When a surface Ti atom (bonded to 5 O, and to Cl of the adsorbate; 1.6 Å below the adsorbate-free surface's top heavy atom; one of 2 alike) beside intact adsorbed SiCl4 on hydroxylated anatase TiO2(001), with 4.7 terminal OH per nm² (coverage 0.78 per nm²) is calculated with PBEsol ΔSCF on r2SCAN+rVV10 geometries (remark: its lab check passed, but had no case like this; the real surface's full reconstruction is left out; its calibration, in a metal, may not carry over; less sure for a transition metal in a compound), the core-level Ti 2p3/2 binding energy (from the vacuum level of the adsorbate-free surface, calibrated to one measured line) is 462.98 eV.
We ran PBEsol on HSE06 geometries on In on Hf's site next to Nb on Hf's site in monoclinic HfO2 (P21/c) (charge -1, spin 1/2, about C1 symmetry, nucleus: Nb with 7 O at 1.94 to 2.27 Å, part of the defect and with the most spin) (remark: transition-metal guests' couplings missed their lab check; much of the isotropic part may be the PAW potential's error; the PAW potential put a test molecule's isotropic part far off; the orbital term is left out, and may be large) and found that its isotropic ⁹³Nb hyperfine coupling a is -132 MHz.
When As substituting for O (As_O) in bixbyite diindium trioxide (total magnetization (μB): 0 for q = +3, 1 for q = +2, metastable minimum for q = +3) is calculated with r²SCAN (remark: it has rearranged away from the named sites; one charge is never the lowest (negative U); this method missed its lab check), the transition level above valence band (+3/+2) is 1.22 eV and the transition level below conduction band (+3/+2) is 0.45 eV.
When Sr substituting for Hf neighboring Ti substituting for Hf (Sr_Hf–Ti_Hf) in hafnium zirconate (Pc, no. 7) (ordered alloy, lowest-energy configuration for each charge state) is calculated with DD-r2SCAN (remark: not checked against measurements), the relaxation volume (charge -2, Fermi level at the valence band top) is 11.8 Å³, the relaxation volume (charge -2, Fermi level at the conduction band bottom) is 7.5 Å³, the slope of the formation energy with tensile biaxial strain in the (001) plane (charge -2, Fermi level at the valence band top) is -199 meV/% and the slope of the formation energy with tensile strain under uniaxial stress along [100] (charge -2, Fermi level at the valence band top) is -33 meV/%.
We ran r2SCAN+rVV10 on the reaction H2O(g) → OH* + H* (dissociative adsorption) at two neighbouring top atoms (bare Si and bare Si) on otherwise hydrogen-covered 4H-SiC(0001) (0.98 nm² supercell) (remark: not checked against measurements; its electronic state is in doubt) and found that its reaction energy (from the separated reactants to the product) is -4.16 eV.
We ran HSE06 on r2SCAN geometries on an O atom (bonded to 2 Ga and 1 Zn; to 2 Ga and 2 Zn without the defect; 1.68 Å from the defect) at an O vacancy holding one H (charge -1; as H on metal; the missing O was bonded to 1 Ga and 2 Zn; nearest metals Zn at 1.5 Å, Zn at 2.1 Å, Ga at 2.7 Å, Ga at 2.9 Å and Ga at 3.4 Å) in amorphous Ga-Zn oxide (Ga:Zn = 1:1) (remark: such values missed their lab check; a learned potential made the glass; metals trap two of the electrons) and found that its quadrupole coupling C_Q of ¹⁷O is 4.81 MHz.
When the formation of SiF3(OSiH3) and H2SO4 from SiF3(SiH3) and S(O)2(OH)(OOH) in aqueous solution (1 mol dm⁻³ in pure water, undissociated forms, no explicit solvent) is calculated with r2SCAN-D4/SMD//B3LYP-D4 (remark: checked against only a few measurements), the Gibbs energy of reaction at 25 °C is -540.9 kJ/mol.
We ran ωB97M-V/C-PCM//B3LYP-D4 on the aqueous cleavage of the Si-O bond of Si(OH)3-OB(OH)2 (a cluster model of borosilicate glass) by H3PO4 with H3O⁺ (3 further explicit waters, etchant at 1 mol/L, its parts already together, associative path) (remark: this method missed its lab check) and found that its Gibbs energy of the reactant complex relative to the separated reactants (25 °C) is 36.8 kJ/mol, its Gibbs energy of the first transition state relative to the separated reactants (Si-O forms, 25 °C) is 53.1 kJ/mol, its Gibbs energy of the first intermediate relative to the separated reactants (adduct, 25 °C) is 38.6 kJ/mol, its Gibbs energy of the second transition state relative to the separated reactants (H transfer, 25 °C) is 79.1 kJ/mol, its Gibbs energy of the second intermediate relative to the separated reactants (adduct, 25 °C) is 66.6 kJ/mol and its Gibbs energy of the third transition state relative to the separated reactants (Si-O breaks, 25 °C) is 68.0 kJ/mol.